Computed values

When a substitutional In impurity at the Al site (next to 8 Al and 4 Cu) in CuAl7 [Cm] (1/42 substitution) is calculated with HSE06, the density of states within about 0.4 eV of the Fermi energy is 0.303 states/eV per atom. We ran LDA+U on a neutral native O interstitial in CuSO4 [P-42c] (supercell of 24 atoms) (remark: doubtful) and found that its density of states within about 0.4 eV of the Fermi energy is 0.006 states/eV per atom, its total magnetization of the cell is 0.000 μ_B and its largest single-site spin moment (m_max) is 0.678 μ_B.